HSE06 predicts that a $\mathrm{Ti_{i}}$ center in c-Si (charge +1, spin 3/2, about Td symmetry, nucleus: Si with 4 Si at 2.33 to 2.36 Å, 4.8 Å from the atom with the most spin, mean of 4 alike) (remark: the isotropic part lacks core polarization) has an isotropic HFCC of ²⁹Si of -9.17 MHz and an axial spin-dipolar term b of the ²⁹Si A-tensor (A∥ = a$_{iso}$ + 2b) of -0.26 MHz.